First-principles data

Within HSE06, Co2P5O16 (P2/c) is found to have a magnetic moment of 0.39 μB per atom. tetragonal FeGa2Ni9 (P4/mmm) was studied in r2SCAN, where its magnetic moment equals 0.61 μB per atom. tetragonal As4BeCdGe2 (I-4) was studied in r2SCAN+rVV10, where its magnetic moment equals 0.00 μB per atom. tetragonal Be35C36N72Pb (I-42m) was studied in r2SCAN, where its magnetic moment equals 0.00 μB per atom. Within r2SCAN, RhCuGa2 (Fm-3m) is found to have a magnetic moment of 0.00 μB per atom. monoclinic C8La8ReZn7 (Cm) was studied in r2SCAN, where its magnetic moment equals 0.00 μB per atom. kawazulite (Bi2SeTe2) was studied in vdW-DF-cx, where its magnetic moment equals 0.00 μB per atom. Within r2SCAN, trigonal Sb2Sc3Se (P-3m1) is found to have a magnetic moment of 0.00 μB per atom. Within r2SCAN+rVV10, SrAg8Ga4 (I4/mmm) is found to have a magnetic moment of 0.00 μB per atom. Within r2SCAN, tetragonal SiTeZr (P4/nmm) is found to have a magnetic moment of 0.00 μB per atom. Within r2SCAN, Sr2Zn3O5 (Immm) is found to have a magnetic moment of 0.00 μB per atom. tetragonal IrPd7Sb16Sm8 (I-4m2) was studied in r2SCAN (remark: 4f moments left out), where its magnetic moment equals 0.00 μB per atom. Within r2SCAN+rVV10, PbHfO4 (I41/a) is found to have a magnetic moment of 0.00 μB per atom. Cd15Be8ZrO24 (P1) was studied in r2SCAN, where its magnetic moment equals 0.00 μB per atom. Within r2SCAN, Mg7CdZn56O64 (Cm) is found to have a magnetic moment of 0.00 μB per atom. Within HSE06, Ca2SiO4 (Fd-3m) is found to have a magnetic moment of 0.00 μB per atom. Within r2SCAN, tetragonal Rh3Ti4 (I4/mmm) is found to have a magnetic moment of 0.00 μB per atom. rhombohedral CHf5N4 (R-3m) was studied in r2SCAN, where its magnetic moment equals 0.00 μB per atom. Within r2SCANh, In17Al18BP36 (Pm) is found to have a magnetic moment of 0.00 μB per atom. Zr15TaO32 (P1) was studied in PBE0 (remark: the magnetic order is undecided), where its magnetic moment equals 0.02 μB per atom. monoclinic FInO3Te (P21/c) was studied in HSE06+D3, where its magnetic moment equals 0.00 μB per atom. tetragonal Mo7Ti (P4/mmm) was studied in r2SCAN, where its magnetic moment equals 0.00 μB per atom. ScAlN2 (Pna21) was studied in HSE06, where its magnetic moment equals 0.00 μB per atom. Within r2SCAN+rVV10, triclinic O12TeW3 (P1) is found to have a magnetic moment of 0.00 μB per atom.